DFT results

SnHfS4 [P3m1] (+1% biaxial strain in the (0001) plane) was studied in DFT-PBE, where its hole effective mass mh* harmonically averaged over directions equals 0.801 m_e.
Sn2PbBaO6 [Pm] (on the lattice of BaPbTi2O6) was studied in DFT-PBE, where its conduction-band effective mass equals 0.27 m_e.
Within DFT-PBE, ordered AlSe0.5S0.5 [Pmn2_1] (-0.5% uniaxial strain along [001]) is found to have an ε(0) of 9.2.
ordered Ta0.5Nb0.5C [P4/mmm] was studied in DFT (r2SCAN), where its V/N equals 11.3 Å^3/atom.
Si5Ge3 [P-43m] (at 1.5 GPa) was studied in DFT (r2SCAN), where its V/N equals 20.7 Å^3/atom.
Within DFT-PBE, a 2D sheet of SnSSe is found to have a cell length a of 3.779 Å, an average nearest-neighbor distance of 2.654 Å and a thickness d from the bottommost to the topmost atom of 3.072 Å.
Within DFT (LDA), ordered MnGa0.5Al0.5Pb [P4mm] (remark: doubtful: the result may owe much to the strain of another method's geometry) is found to have a net spin moment of 0.92 μ_B/atom.
ZrHf2S6 [C2/m] (+3% biaxial strain in the (001) plane) was studied in r2SCAN+rVV10, where its theoretical minimum direct band gap equals 1.315 eV.
Within DFT-PBE, Ti2HfO6 [C222] (at 4 GPa) is found to have a V/N of 20.5 Å^3/atom.
V2YLaO6 [P-3m1] was studied in DFT-PBEsol, where its net spin moment equals 0.35 μ_B/atom.
ordered CuIn0.5Ga0.5Se2 [I-4] (+2% biaxial strain in the (001) plane) was studied in PET-MAD-S 1.6 (machine-learned potential), where its E(ε) − E(0) equals 3.506 meV/atom and its mean in-plane stress σ∥ (positive = tensile) equals 1.195 GPa.
TiSr3O5 [I4/mcm] was studied in MACE-MPA-0 (machine-learned potential), where its c44 equals 36.05 GPa, its polycrystalline Poisson's ratio ν (Hill average) equals 0.281, its longitudinal wave velocity of the polycrystalline aggregate equals 5.139 km/s, its polycrystalline transverse sound velocity equals 2.835 km/s and its θD from the mean sound velocity equals 375.4 K.
3R-molybdenum disulfide (+0.75% shear strain between [0001] and [11-20]) was studied in GFN1-xTB (tight binding) (remark: doubtful: it relaxed to a cell whose proportions differ from the given one's by over 8%), where its conduction-band effective mass equals 0.80 m_e. When MoS2 (P63/mmc) is measured, the electron mass is 0.85 m_e (approximate, electron-doped surface layer, density of order 1e13 cm-2, ARPES).
GeSi11 [Cm] was studied in GW (G0W0 from PBEsol), where its theoretical energy band gap equals 1.03 eV.
BiAs [R3m] (on the lattice of BiSb) was studied in DFT-PBEsol (remark: without LO-TO splitting), where its ω_max(Γ) equals 141 1/cm.
Mo2S3Se [P3m1] (+2.4% uniaxial strain along [1-100]) was studied in HSE06@PBE, where its theoretical minimum direct band gap equals 1.828 eV.
Within DFT-PBEsol, a 2D sheet of ReMoS2Se2 is found to have a density of states N(E) averaged over approximately EF ± 0.2 eV of 0.511 states/eV per atom.
SbInNi2O6 [R3] (+2% biaxial strain in the (0001) plane) was studied in DFT-PBEsol, where its strain component in the direction normal to (0001) equals -2.258 %.
ordered In0.5GaAl0.5S3 [R3] was studied in SevenNet-l3i5 (machine-learned potential), where its c44 equals 14.02 GPa, its polycrystalline Poisson's ratio ν (Hill average) equals 0.387, its longitudinal wave velocity of the polycrystalline aggregate equals 5.204 km/s, its polycrystalline transverse sound velocity equals 2.238 km/s and its θD from the mean sound velocity equals 279.9 K.
Within DFT (LDA), Pd3Co5Si2Ge2 [Pmm2] is found to have a theoretical energy band gap of 0.00 eV.
Within PW91, LaLuO3 [R-3c] (remark: without LO-TO splitting) is found to have an ω_max(Γ) of 643 1/cm.
CuMnAsBr [P3m1] (at 4 GPa) was studied in DFT-PBEsol, where its cell length a equals 3.559 Å, its lattice parameter c equals 6.271 Å, its crystallographic density Dx equals 6.597 g/cm3, its average nearest-neighbor distance equals 2.500 Å and its average Cu-site bond length (7 nearest neighbors) equals 2.608 Å.
Ti2GaTlS6 [Pmm2] (+1.6% biaxial strain in the (001) plane, other dimensions held) was studied in SCAN, where its theoretical minimum direct band gap equals 0.705 eV.
ordered Sn0.25Ge0.75 [P3m1] was studied in rSCAN, where its E_form equals 0.07 eV/atom.